| Crystal | System | Functional | Remark | (0/-1) charge transition level above the VBM of monolayer MoS2 [eV] |
|---|---|---|---|---|
| interstitial O atom close to the interface of amorphous HfO2 with single-layer MoS2 | 0.1 Å into the monolayer MoS2 from interface 2, bonded to 3 Hf at charge +2, bonded to 3 Hf at charge -2 | HISS | one site in one model; one charge is only metastable; includes a wider rearrangement of the stack; the defect moves or rebonds away from this site; its depth differs with its charge; the same calculation in HSE06 missed its lab check | 2.92 |
| S vacancy near the interface between amorphous SiO2 and monolayer MoS2, SiO2 on top | in monolayer MoS2, 1.5 Å from interface 1, coordinated by 3 Mo | r2SCAN+rVV10 | one site in one model; a broken-symmetry spin state; the same calculation in HSE06 missed its lab check | 1.33 |